compound	case	functional	remark	lg(A/s⁻¹) for the forward reaction of the adsorbed reactant, T = 250 °C	log10 k_fwd (k_fwd in s⁻¹, adsorbed reactant) at 250 °C
bare (111) face of copper	reaction [C8H17S]* + Ru(tmm)(CO)3 → [C8H17S]Ru(tmm)(CO)2* + CO (Ru(tmm)(CO)3 = tricarbonyl(trimethylenemethane)ruthenium) at a full inhibitor layer of 1-octanethiol (bound by OctSH → C8H17S* + ½ H2; 6.1 per nm²), lateral cell area 1.48 nm², under 10 Pa of gas	transition-state theory on r2SCAN+rVV10	not checked against measurements; from a constrained structure, not a true saddle; with estimated vibrations	12.6	-77.3